First-principles data

Q: What does MACE-MPA-0 (machine-learned potential) give for PdAgCu3 in C2/c?
A: The bulk modulus B0 is 125 GPa.

Q: What does SevenNet-0 (machine-learned potential) give for the Ta-Ag-Ni compound Ta2Ag9Ni in P4/mmm (remark: doubtful: it relaxed to a cell whose proportions differ from the given one's by over 8%)?
A: The second-order elastic constant C44 is 32.48 GPa, the polycrystalline Poisson's ratio ν (Hill average) is 0.416, the vL (polycrystal) is 3.480 km s⁻¹, the transverse acoustic velocity vT in polycrystalline form is 1.319 km s⁻¹ and the θD from elastic constants is 171.4 K.